Simulation summary

hybrid DFT (HSE06) run on Mg3Nb2O8 (C2/m) finished: calculated energy gap = 6.09 eV
r2SCAN+SOC run on dinickel boride (Ni₂B) (P6₃/mmc) finished: density of states within about 0.2 eV of the Fermi energy = 0.618 states/eV per atom
BEEF-vdW run on Ni₃Pt₄VSi₄ (Pm) finished: calculated energy gap = 0.00 eV
DFT (r2SCAN) run on Mg₂Ge₃ZnS₆ (P2/m) finished: cell parameter a = 6.451 Å, lattice parameter b = 3.730 Å, c-axis lattice parameter = 9.136 Å, mass per unit volume = 3.960 g/cm3, average nearest-neighbor distance = 2.623 Å, angle between the a and c axes of the conventional cell = 90.08 °
DFT-PBEsol run on Nb4AgAlC2 (P-6m2) finished: density of states within about 0.2 eV of the Fermi energy = 0.454 states/eV per atom
HSE06+D3(BJ) run on S₂As₂O₉ (P2₁/c), at p = 0.5 GPa (remark: doubtful: the result may have an error that comes from the set-up or the analysis) finished: electron effective mass m* = 1.64 m₀
PET-OMAD-S (machine-learned potential) run on zinc aluminum telluride (ZnAl₂Te₄) (P-42m) finished: volume = 29.7 Å^3/atom
DFT (r2SCAN) run on Zr₂Ti₂O (P4/mmm), same cell size and shape as Hf₂Zr₂O finished: c33 = 112.2 GPa, c44 = 74.92 GPa, Voigt-Reuss-Hill Poisson ratio ν_VRH = 0.238, aggregate compressional wave velocity VP = 5.743 km s⁻¹, S-wave velocity of the polycrystalline material = 3.369 km s⁻¹, elastic-constant Debye temperature TD = 420.8 K
hybrid DFT (HSE06) run on Hf₃C₂N (P-3m1) finished: density of states within about 0.2 eV of the Fermi energy = 0.127 states/eV per atom, shear modulus (VRH average) = 204.1 GPa, Young's modulus (Voigt–Reuss–Hill average) = 484.6 GPa, c11 = 532.0 GPa, c12 = 124.7 GPa, c13 = 122.5 GPa
N12 run on In₄N₃P (Cm) finished: volume = 17.5 Å^3/atom
hybrid DFT (HSE06) run on ordered Rb₂Zr₀.₅Ti₀.₅Sb₂ (I222) finished: heat of formation = -0.56 eV per atom
PBEsol+DMFT run on V₂NaS₂O (P4/mmm) finished: maximum long-time d-shell magnetic moment in the paramagnetic phase = 2.062 μB, highest instantaneous on-site magnetic moment of the d electrons = 2.447 μB
hybrid DFT (HSE06) run on VMgO₃ (Cmcm) finished: calculated energy gap = 4.01 eV
hybrid DFT (HSE06) run on Sn4CSi3 (Amm2) finished: density of states within about 0.2 eV of the Fermi energy = 0.039 states/eV per atom
DFT (r2SCAN) run on BeHgZn2Se4 (R3m), +3% uniaxial strain along [0001] finished: direction-averaged hole mass mh (harmonic mean) = 0.287 m₀, E_strain = 6.771 meV atom⁻¹, applied uniaxial stress (σ > 0 for tension) = 3.194 GPa
hybrid DFT (HSE06) run on SnSb2Te4 (R-3m), +1.5% uniaxial strain along [1-100] finished: calculated energy gap = 0.45 eV